Calculated properties

ωB97M-V//r2SCAN+rVV10 predicts that the etch step *In + *OH + HCl(g) + H2O(g) → *In-Cl + H2O(g) + H2O(g) (HCl turning OH into H2O, with H2O as the proton's relay, with its Cl going to In) on amorphous InGaZnO4 surface bearing 6.9 OH per square nanometre (1.16 nm^2 surface supercell) (remark: not checked against measurements; one patch of a glass that a learned potential made; the surface is metastable, as it has a lower form) has a co-adsorption energy of both molecules before reaction (negative if bound) of -0.87 eV, an overall reaction energy, separated reactants to separated products of -1.08 eV, a reaction energy to the adsorbed products, referenced to the separated reactants, excluding desorption of -2.02 eV and a total desorption energy of both gaseous products of 0.94 eV.
transition-state theory on HSE06-D3(BJ)//r2SCAN+rVV10 gives an inhibitor layer of diethyl sulfide (bound by Et2S → Et2S*) on a-HfO2 slab with 6.7 surface OH per nm² (1.19 nm² surface unit cell, packing density 0.8 molecules/nm²) (remark: r2SCAN+rVV10 missed its lab check on layers' densities and losses; one patch of a glass that a learned potential made; this layer may not form) a decadic logarithm of the molecular desorption rate constant in s⁻¹ at 150 °C of 2.0, a decadic logarithm of the molecular desorption rate constant in s⁻¹ at 250 °C of 4.8, a decadic logarithm of the molecular desorption rate constant in s⁻¹ at 350 °C of 6.7 and a decadic logarithm of the molecular desorption rate constant in s⁻¹ at 450 °C of 8.1.